Computed values

At the unimolecular rate theory on ωB97M-V//PBE0-D3(BJ) level, gaseous RuF5 (10 Pa in N2 carrier gas at 100 Pa) (remark: this method missed its lab check on main-group rates; the vapour is mostly oligomers, which may decompose faster; faster routes may be missing) shows a log10 of the upper limit to the total single-step unimolecular decomposition rate via monomers in s⁻¹ at 100 °C of -23.0, a log10 of the upper limit to the total single-step unimolecular decomposition rate via monomers in s⁻¹ at 200 °C of -13.2, a log10 of the upper limit to the total single-step unimolecular decomposition rate via monomers in s⁻¹ at 300 °C of -7.0, a log10 of the upper limit to the total single-step unimolecular decomposition rate via monomers in s⁻¹ at 400 °C of -3.1 and a temperature at which an upper bound on the total one-step unimolecular decomposition rate by way of monomers reaches 0.01 s⁻¹ of 445 °C.
According to r2SCAN+rVV10, RuO4 adsorbed on bare amorphous Al2O3 (1.11 nm² cell) (remark: one patch of a glass that a learned potential made) has a shortest distance from the molecule's O to the surface's Al of 1.81 Å, a shortest distance from the molecule's Ru to the surface's O of 2.03 Å, a max. Δd/d0 of the molecule's Ru-O bonds on adsorption of 9 % and an adsorbate net charge from Bader analysis of -0.44 e.